Task: estimate the HSE06 hybrid DFT result for Li incorporated on the C sublattice (Li_C) in 4H-silicon carbide (2a site, CN = 4 (Si), d_avg = 1.89 Å).
Answer: nearest-neighbor Li-C distance (charge state 0) 1.91 Å, off-centre displacement of the Li atom at charge 0 1.68 Å, nearest-neighbor Li-C distance (charge state -1) 2.01 Å and off-centre displacement of the Li atom at charge -1 1.47 Å

Task: estimate the r2SCAN meta-GGA result for a substitutional Li impurity (Li_C) in cubic diamond (carbon).
Answer: nearest-neighbor Li-C distance (charge state +1) 1.72 Å, off-centre displacement of the Li atom at charge +1 0.47 Å, nearest-neighbor Li-C distance (charge state -2) 1.69 Å, off-centre displacement of the Li atom at charge -2 0.15 Å, nearest-neighbor Li-C distance (charge state -3) 1.71 Å and off-centre displacement of the Li atom at charge -3 0.01 Å